DFT results

formula	system	theory	remark	quadrupole interaction constant C_Q of the ⁷¹Ga nucleus [MHz]
InGaZnO4 (amorphous, low density, 5.53 g/cm³)	Ga atom (bonded to 4 O; 3.54 Å from the defect) at an O vacancy with one H 2.6 Å away (charge -1; as H on metal; the missing O was bonded to 2 In and 1 Zn; the metals nearest to the vacant site are In at 1.5 Å, In at 1.9 Å, Zn at 3.3 Å, Zn at 3.4 Å and Zn at 3.5 Å)	HSE06 on r2SCAN geometries	such values missed their lab check; a learned potential made the glass; the structure isn't a minimum in HSE06; metals trap two of the electrons, and in HSE06 such forms are almost never as stable as charge +1	14.4